Calculated properties

DFT-PBEsol gives CsFr2HF2 (C2/m) a volume of 29 Å³/atom. MACE-MPA-0 (machine-learned potential) gives Pt3Cd (Pm-3m) (on the lattice of Pt3Ag) (remark: without LO-TO splitting) an ω_max(Γ) of 191 1/cm. r2SCAN+D3(BJ) gives BiSbSTe2 (Cm) (-1% uniaxial strain along [010]) a ΔE vs. the undeformed cell of 0.632 meV/atom and a stress along the uniaxial loading direction (positive for tension) of -0.653 GPa. DFT-PBEsol predicts that Pt2ScYMg (I-4m2) (+1% biaxial strain parallel to (001)) (remark: without LO-TO splitting) has an ω_max(Γ) of 339 1/cm. DFT-HSE06 gives Na2KP (Pmmn) (+0.75% biaxial strain parallel to (001)) a computed minimum direct energy gap of 0.870 eV, a ΔE vs. the undeformed cell of 0.328 meV/atom and a direction-averaged in-plane stress σip (positive for tension) of 0.249 GPa. SevenNet-l3i5 (machine-learned potential) predicts that NiPd2 (I4/mmm) (remark: doubtful: it relaxed to a cell whose proportions differ from the given one's by over 8%) has an incompressibility of 187 GPa. DFT-r2SCAN predicts that In2Sc2YN5 (Cm) (+4.5% biaxial strain in (001), no Poisson relaxation) has a ΔE vs. the undeformed cell of 63.21 meV/atom and a direction-averaged in-plane stress σip (positive for tension) of 15.91 GPa. DFT-r2SCAN gives MoLaRa2O6 (Fm-3m) (remark: without LO-TO splitting) an ω_max(Γ) of 751 1/cm. DFT-r2SCAN predicts that LuSbO4 (C2/m) (remark: without LO-TO splitting) has an ω_max(Γ) of 848 1/cm. r2SCAN+SOC predicts that Ge3Si2 (R-3m) has a volume of 22 Å³/atom. DFT-r2SCAN predicts that Cd2Ca3Se4Te (Cm) has a ρ_calc of 4.963 g/cm³, an average nearest-neighbour interatomic distance of 2.829 Å, a lattice parameter a of 13.27 Å, a b-axis length of 5.891 Å, a length of lattice vector c of 9.258 Å and an angle β between the conventional lattice vectors a and c of 133.2 degrees. DFT-HSE06 predicts that Au2MoTa3 (Amm2) has a near-Fermi-level density of states (DOS, window half-width ≈ 0.4 eV) of 0.463 states/eV per atom and a highest Γ-point phonon frequency of the simulation cell of 209.1 1/cm. DFT-r2SCAN predicts that MgCuCaSi2 (I-4m2) (same cell size and shape as CaAgMgSi2) has a lowest ω_opt(Γ) (< 0 if imaginary) of 100.8 1/cm. TM predicts that TiSnGe2Te2 (P4mm) (+2.4% [001] uniaxial strain, lateral dimensions fixed) has a near-Fermi-level density of states (DOS, window half-width ≈ 0.2 eV) of 0.428 states/eV per atom, a ΔE vs. the undeformed cell of 3.294 meV/atom and a stress along the uniaxial loading direction (positive for tension) of 2.222 GPa. DFT-PBEsol predicts that Al4AuPt5Ca2 (Cmmm) (uniaxially strained by -0.75% along [001]) has a lattice parameter a of 5.568 Å, a b-axis length of 9.707 Å, a length of lattice vector c of 7.823 Å, a ρ_calc of 10.69 g/cm³, an average nearest-neighbour interatomic distance of 2.634 Å and a shortest Au–neighbor distance in the first coordination shell of 2.583 Å. DFT-PBEsol predicts that Ba2PtI (P21/m) has a polycrystalline transverse sound velocity of 1.342 km/s and an elastic Debye temperature θD of 136.8 K.